r2SCAN meta-GGA predicts that TiTaN2 (R-3m) has a resistivity–mean free path product of 5.5 10⁻¹⁶ Ω m², a best-axis ρλ product of 5.3 10⁻¹⁶ Ω m², a product of bulk resistivity and mean free path along the least favourable axis of 5.9 10⁻¹⁶ Ω m² and a transport spin polarization (negative if minority spins dominate) of 0.00 %.
r2SCAN meta-GGA gives MoMn2B4 (Immm, #71) a theoretical bandgap energy of 0.0 eV.
r2SCAN meta-GGA gives the (10-11) surface plane of La3ZnCrS7 (P63, #173) an E_surf of 0.8 J/m2.
r²SCAN, for the best-conducting or the mean polarisation gives Ti3Re2Cd (P4/mmm, #123) (remark: above a zero of ε1 at 1.01 eV that is too damped to count) a lowest plasmon energy (best-conducting or mean polarization) of 14.26 eV.
GGA-PBEsol predicts that Mg5Au4Bi (P4/mmm) has a V/N of 19 Å3/atom.
r²SCAN, for the best-conducting or the mean polarisation predicts that NbVW2 (Immm, #71) (remark: above a zero of ε1 at 2.37 eV that is too damped to count) has a lowest plasmon energy (best-conducting or mean polarization) of 15.30 eV.
r2SCAN meta-GGA predicts that the (1 5 0) surface plane of ThSc4 (Cmmm, #65) has an E_surf of 1.3 J/m2.
Boltzmann equation in r²SCAN gives InSbO4 (indium antimonate) (P21/c, #14) an off-diagonal fraction κOD/κL at 300 K (BTE, r2SCAN) of 1.11 %, a κL,max/κL,min at 300 K (r2SCAN, BTE) of 1.37, a smallest eigenvalue of the κL tensor at 300 K (r2SCAN-BTE) of 18.99 W/mK, a ⟨Γ/ω⟩ (phonon BTE, r2SCAN, 300 K) of 0.93 % and an average lattice thermal conductivity at 300 K (r2SCAN) of 21.4 W/mK.